First-principles data

[DFT (PBE)] TaNi3 (I4/mmm), on the lattice of TaGa3: total magnetic moment per atom = 0.0 Bohr magnetons per atom
[DFT (PBEsol)] CaF2-type PtAl2: D(E) averaged from about 0.2 eV below to about 0.2 eV above EF = 0.390 states/eV per atom, ⟨vF⟩ = 9.981 10⁵ m/s, intraband plasma frequency ωp (isotropic average) = 7.969 eV, orientation-averaged ρλ product = 8.218 10⁻¹⁶ Ω m²
[r2SCAN meta-GGA] NiAs-type ScTe, +1.2% uniaxial strain along [0001]: D(E) averaged from about 0.2 eV below to about 0.2 eV above EF = 0.708 states/eV per atom, ⟨vF⟩ = 3.640 10⁵ m/s, intraband plasma frequency ωp (isotropic average) = 3.143 eV, intraband plasma frequency ωp (E ∥ ab) = 2.706 eV, intraband plasma energy for polarisation parallel to the c axis = 3.872 eV, orientation-averaged ρλ product = 19.50 10⁻¹⁶ Ω m²
[DFT (PBE)] AlBP2 (R3m): computed energy gap = 0.5 eV